Calculated properties

Q: What does PBEsol give for the (110) face of Pb3Se2Te (No. 139) (thickness t = 6.2 Å)?
A: The electron affinity is 3.43 eV.